First-principles data

NdOCl [P4/nmm], at 600 K; DFT (r2SCAN); median mean free path of heat carriers 4.4 nm; median group velocity of heat-carrying phonons 2.6 km s⁻¹; median heat-carrier lifetime 2.1 ps
MoO3 [P63], calculated at 600 K; DFT (r2SCAN); median mean free path of heat carriers 15 nm; median group velocity of heat-carrying phonons 3.2 km s⁻¹; median heat-carrier lifetime 4.1 ps
loellingite FeAs2, calculated at 600 K; DFT (r2SCAN); median mean free path of heat carriers 22 nm; median group velocity of heat-carrying phonons 2.9 km s⁻¹; median heat-carrier lifetime 7.9 ps
SrMgP2O7 [P21/c], calculated at 600 K; DFT (r2SCAN); median mean free path of heat carriers 7.6 nm; median group velocity of heat-carrying phonons 2.9 km s⁻¹; median heat-carrier lifetime 2.4 ps